Computed values

crystal, space group, case, method, remark, result
"dimerized (100) face of Si0.5Ge0.5 (2×1 reconstruction, every dimer atom singly H-terminated)", -, "reaction Ge-H* + GeH4 → Ge-GeH3* + H2, 1.22 nm² periodic slab, gas held at 10 Pa", transition-state theory on HSE06-D3(BJ)//r2SCAN+rVV10, r2SCAN+rVV10 missed its lab check on sticking probabilities; one random arrangement of the alloy, "Arrhenius activation energy for reaction from the adsorbed state (250 °C) 2.01 eV; log k (base 10, k in s⁻¹) for the surface reaction from the adsorbed state at 250 °C -7.1; log10(k_−1/s⁻¹) for the reverse step at 250 °C -13.5; log10 of the reactive sticking probability at 250 °C -19.1"
monoclinic zirconia, P21/c, Li at an interstitial site, r²SCAN, this charge state isn't settled, distance between Li and its nearest neighbor O in the 0 charge state 1.81 Å; distance between Li and its nearest neighbor O in the -1 charge state 1.83 Å
"Ta(NH)I5_ad + H_ad → Ta(NH)I4_ad + HI_ad on TaN(10-11) (ε phase, N-terminated)", -, -, r2SCAN+rVV10//rev-vdW-DF2, "the same calculation in rev-vdW-DF2 missed its lab check; may include the slab's own magnetism; a pose with a barely broken bond is lower; the barrier may be far too high, as the path may not begin at the reactant's lowest pose; probably too high; only an estimate, as no saddle converged", activation energy relative to the separately adsorbed reactants 2.48 eV
Rh2Si, Pnma, Rh vacancy, RPBE + transition-state theory with r2SCAN vibrations, the same calculation in r2SCAN missed its lab check on diffusion in compounds, "log10(D_defect,b / cm² s⁻¹) at 300 °C -9.5"
amorphous InGaZnO4 of low density (5.53 g/cm³), -, "O atom (bonded to 2 In and 1 Zn; 3.87 Å from the defect) at an O vacancy (charge 0; the missing O was bonded to 3 In; nearest metals In at 1.8 Å, In at 2.3 Å, In at 2.3 Å, Ga at 3.6 Å and Zn at 3.6 Å)", HSE06 on r2SCAN geometries, such values missed their lab check; a learned potential made the glass, C_Q (e²qQ/h) of ¹⁷O 3.87 MHz
gas-phase oxidative addition WCp2 + H2O → WHCp2(OH), -, -, PW6B95-D3(BJ)//ωB97X-D3(BJ), the same calculation in ωB97M-V missed its lab check on activation energies; strong spin-orbit coupling is left out, H(TS) − H(separated reactants) at 298 K on the triplet (S = 1) surface 117.3 kJ mol⁻¹
a-TiO2 with an OH site density of 4.1 sites/nm², -, "dicarbonyl(cyclopentadienyl)(ethyl)ruthenium adsorbed, 1.46 nm² periodic slab, gas held at 10 Pa", transition-state theory on ωB97M-V//r2SCAN+rVV10, not checked against measurements; one patch of a glass that a learned potential made, "log₁₀ of the equilibrium fractional surface coverage of the undissociated molecule at 250 °C, reactions excluded -4.9"
a single Cu adatom on Cu(111) with a quarter monolayer of O, -, -, PBEsol, the same calculation in r2SCAN+rVV10 missed its lab check on metal adatoms; the added element's arrangement is assumed, Eb of the adatom relative to the free atom (negative = bound) -3.517 eV